Computed values

Task: estimate the PBEsol result for lanthanum cuprate (La2CuO4) in #64 (under biaxial strain of -3% in the (001) plane).
Answer: mean density of states in a window of roughly ±0.4 eV centred on EF 0.176 states/eV per atom, strain energy Es 17.48 meV/atom and average in-plane stress (σxx + σyy)/2 (tensile > 0) -6.964 GPa

Task: estimate the PBEsol result for B1 C1 Ru1 in #11.
Answer: mean density of states in a window of roughly ±0.4 eV centred on EF 0.411 states/eV per atom

Q: What does PBEsol give for Al4 Co2 Pt1 in #12 (ordering with R-3m symmetry, 100% of pairs unlike)?
A: The mean density of states in a window of roughly ±0.4 eV centred on EF is 0.411 states/eV per atom.

Q: What does r2SCAN give for Au5 Mn1 in #59 (under biaxial strain of +1.2% in the (100) plane)?
A: The mean density of states in a window of roughly ±0.4 eV centred on EF is 0.307 states/eV per atom, the spin polarization ratio near the Fermi energy is -17.69 % and the max. atomic spin moment ms is 4.222 Bohr magnetons.

Task: estimate the vdW-DF2 result for Mg1 Ni2 Zr1 in #131.
Answer: mean density of states in a window of roughly ±0.4 eV centred on EF 0.754 states/eV per atom

Task: estimate the BEEF-vdW result for Al1 As2 Ga1 Pt10 in #139.
Answer: mean density of states in a window of roughly ±0.4 eV centred on EF 0.245 states/eV per atom

Task: estimate the PBEsol result for O7 Pb1 Pr2 Sc2 in #139.
Answer: mean density of states in a window of roughly ±0.4 eV centred on EF 0.980 states/eV per atom, spin polarization ratio near the Fermi energy 97.48 % and max. atomic spin moment ms 1.872 Bohr magnetons

Q: What does HSE06 give for Nb1 Se6 Sn2 Ta1 Te2 in #156?
A: The mean density of states in a window of roughly ±0.4 eV centred on EF is 0.308 states/eV per atom.

Q: What does BEEF-vdW give for Cr3WTi2C6 in C2/m (-4.5% uniaxial strain along [010])?
A: The mean density of states in a window of roughly ±0.4 eV centred on EF is 0.555 states/eV per atom, the spin polarization ratio near the Fermi energy is 31.37 % and the max. atomic spin moment ms is 1.556 Bohr magnetons.

Task: estimate the LDA result for As2 Bi1 Y3 in #164 (ordering with P-3m1 symmetry, 17% of pairs unlike).
Answer: mean density of states in a window of roughly ±0.4 eV centred on EF 0.178 states/eV per atom

Task: estimate the BLYP result for Pd2 Sn7 Y3 in #166.
Answer: mean density of states in a window of roughly ±0.4 eV centred on EF 0.606 states/eV per atom

Q: What does r²SCAN+SOC give for MoAs in Cmcm?
A: The mean density of states in a window of roughly ±0.4 eV centred on EF is 0.640 states/eV per atom.

Q: What does PBEsol give for Mo3 N8 Ta5 in #38?
A: The mean density of states in a window of roughly ±0.4 eV centred on EF is 0.379 states/eV per atom, the shear modulus (VRH average) is 188.8 GPa, the Hill Young's modulus EH is 483.2 GPa, the Poisson's ratio (Voigt–Reuss–Hill average) is 0.280, the longitudinal wave velocity of the polycrystalline aggregate is 6.826 km s⁻¹ and the transverse wave speed cT in a polycrystalline solid is 3.775 km s⁻¹.

Task: estimate the r2SCAN result for Au1 Ca8 Pd5 Zn2 in #42 (ordering with Fmm2 symmetry, 50% of pairs unlike).
Answer: mean density of states in a window of roughly ±0.4 eV centred on EF 0.445 states/eV per atom and total energy with respect to the Fmm2 configuration with 33% unlike-atom pairs 15.94 meV/atom

Q: What does SCAN give for FeIr2Al4 in I4/mmm?
A: The mean density of states in a window of roughly ±0.4 eV centred on EF is 0.273 states/eV per atom.

Task: estimate the HSE06 result for Fe3MnPtNi7 in Pmmm.
Answer: mean density of states in a window of roughly ±0.4 eV centred on EF 0.217 states/eV per atom, spin polarization ratio near the Fermi energy -12.47 % and max. atomic spin moment ms 4.114 Bohr magnetons

Task: estimate the PBEsol result for Al1 In1 Zr4 in #51.
Answer: mean density of states in a window of roughly ±0.4 eV centred on EF 0.982 states/eV per atom and E − E(P-6m2 ordering) -1.528 meV/atom

Task: estimate the r²SCAN+SOC result for Ge4 Ni3 Pt1 Rh4 in #215 (at p = 9 GPa).
Answer: mean density of states in a window of roughly ±0.4 eV centred on EF 0.414 states/eV per atom

Q: What does PBEsol give for Ca1 Ga1 Sn1 in #194 (at p = 2 GPa) (remark: doubtful)?
A: The mean density of states in a window of roughly ±0.4 eV centred on EF is 0.173 states/eV per atom.

Task: estimate the r2SCAN result for orthorhombic CaVO3 (at p = 8 GPa).
Answer: mean density of states in a window of roughly ±0.4 eV centred on EF 0.357 states/eV per atom, spin polarization ratio near the Fermi energy 88.12 % and max. atomic spin moment ms 1.009 Bohr magnetons

Task: estimate the SOGGA result for Co3 Fe3 Ni5 Pd1 in #25 (at p = 4 GPa).
Answer: mean density of states in a window of roughly ±0.4 eV centred on EF 0.841 states/eV per atom, spin polarization ratio near the Fermi energy -50.33 % and max. atomic spin moment ms 2.815 Bohr magnetons

Task: estimate the PBEsol result for Fe1 Ge1 Rh2 in #139 (up-up-down magnetic order).
Answer: mean density of states in a window of roughly ±0.4 eV centred on EF 0.927 states/eV per atom, spin polarization ratio near the Fermi energy -15.32 %, max. atomic spin moment ms 2.976 Bohr magnetons and energy relative to the FM-initialized state 62.44 meV per Fe atom

Q: What does PBEsol give for Zr2MnIr2CuAl2 in Fmm2 (+0.75% biaxial strain in the (100) plane)?
A: The mean density of states in a window of roughly ±0.4 eV centred on EF is 0.540 states/eV per atom, the strain energy Es is 1.538 meV/atom and the average in-plane stress (σxx + σyy)/2 (tensile > 0) is 2.301 GPa.

Q: What does PBEsol give for Ba4ZnAg2Al in Pmm2 (Pmm2 order with 50% unlike pairs)?
A: The mean density of states in a window of roughly ±0.4 eV centred on EF is 0.922 states/eV per atom.

Q: What does MS0 give for Pd3 Te8 in #148 (at p = 4 GPa)?
A: The mean density of states in a window of roughly ±0.4 eV centred on EF is 0.450 states/eV per atom.

Task: estimate the LDA result for C3 Cu1 S6 Ta6 in #12.
Answer: mean density of states in a window of roughly ±0.4 eV centred on EF 0.272 states/eV per atom

Q: What does r2SCAN give for Co1 Pt7 in #225 (NSP calculation)?
A: The mean density of states in a window of roughly ±0.4 eV centred on EF is 1.700 states/eV per atom.

Task: estimate the PBEsol result for Sb3Te3O in P63/m (on the lattice of Sb3Se3O) (remark: doubtful).
Answer: mean density of states in a window of roughly ±0.4 eV centred on EF 0.370 states/eV per atom

Task: estimate the PBEsol result for Al1 C2 Ti1 W2 in #194.
Answer: mean density of states in a window of roughly ±0.4 eV centred on EF 0.408 states/eV per atom

Q: What does BEEF-vdW give for Al1 Ga1 N1 Sb1 in #8 (ordering with Cm symmetry, 58% of pairs unlike) (remark: doubtful: a label or description may not fit the structure that was computed)?
A: The mean density of states in a window of roughly ±0.4 eV centred on EF is 0.185 states/eV per atom.

Q: What does r2SCAN give for Co2 Mn3 Ni2 Pt1 in #42 (under biaxial strain of -1.2% in the (001) plane) (remark: doubtful: it relaxed to a cell whose proportions differ from the given one's by over 8%)?
A: The mean density of states in a window of roughly ±0.4 eV centred on EF is 0.632 states/eV per atom, the max. atomic spin moment ms is 3.784 Bohr magnetons, the strain energy Es is 2.820 meV/atom and the average in-plane stress (σxx + σyy)/2 (tensile > 0) is -3.156 GPa.

Q: What does HSE06 give for Hf2 S2 Sn1 Te6 Zr1 in #10?
A: The mean density of states in a window of roughly ±0.4 eV centred on EF is 0.165 states/eV per atom.